First-principles data

compound; space group; theory; calculated density [g cm⁻³]; average nearest-neighbour interatomic distance [Å]; cell length a [Å]; c [Å]; average distance from the Zn site to its 4 nearest neighbors [Å]
ordered Zn₀.₅Hg₀.₅S₀.₅Se₀.₅; P3m1; DFT (PBEsol); 6.549; 2.409; 4.064; 6.684; 2.432